First-principles data

zinc-blende GaAs (space group F-43m), +2% biaxial strain in the (110) plane, other dimensions held by Tersoff (force field) => energy relative to the unstrained structure 9.330 meV/atom, mean in-plane stress σ∥ (positive = tensile) 3.167 GPa